{"formula": "anatase TiO2 with 2 N for O and 1 O vacancy in 16 formula units", "case": "lowest arrangement found, stress-free, space group Pm, the ideal anatase cell's axes a ≤ b", "xc": "LDA", "remark": "not checked against measurements; an anion lies between two sites, so this means little; includes local shifts around the defects", "average polar displacement of Ti along a [Å]": 0.000, "average polar displacement of Ti along b [Å]": 0.043, "mean polar off-centring of titanium along the c axis [Å]": 0.032, "polarization estimated from nominal ionic charges [μC cm⁻²]": 9.9}
{"formula": "m-HfO2", "case": "substitutional phosphorus on the oxygen site, charge +2, spin 1/2, on the O site with 3 Hf at a mean 2.08 Å, about C1 symmetry, nucleus: Hf with 6 O at 2.03 to 2.27 Å and 1 P at 2.82 Å, 2.82 Å from the atom with the most spin", "xc": "HSE06", "remark": "this charge is never the stable one; the isotropic part lacks core polarization", "smallest-magnitude principal value of the ¹⁷⁷Hf hyperfine tensor [MHz]": 44.1, "intermediate-magnitude principal value of the ¹⁷⁷Hf hyperfine tensor [MHz]": 45.2, "hafnium-177 hyperfine interaction tensor eigenvalue farthest from zero [MHz]": 69.9}
{"formula": "electron-induced dipolar dissociation of gaseous SiHBr2 into H⁻ and SiBr2⁺", "xc": "B2GP-PLYP-D3(BJ)//ωB97X-D3(BJ)", "remark": "not checked against measurements", "thermochemical reaction threshold ΔE(0 K) [eV]": 10.64}
{"formula": "an isolated pair of neutral Zn and Os atoms", "case": "lowest electronic state found, head-on collision, by centre-of-mass energy", "xc": "scalar-relativistic ωB97M-V", "remark": "not checked against measurements", "distance of closest approach r0 at E = 300 eV [Å]": 0.877, "distance of closest approach r0 at E = 1000 eV [Å]": 0.658, "distance of closest approach r0 at E = 3000 eV [Å]": 0.4848}